Formula	Symmetry	Functional	Formation enthalpy [eV per atom]
GaAl3SbAs3	Pmm2, No. 25	DFT (LDA)	-0.4
Hf4CN	Cmmm, No. 65	r²SCAN+D3(BJ)-ATM	-1.1
Au2SnSb	R-3m, No. 166	DFT (r2SCAN)	-0.1
Hf3TiN4	Cmmm	r²SCAN+rVV10	-2.1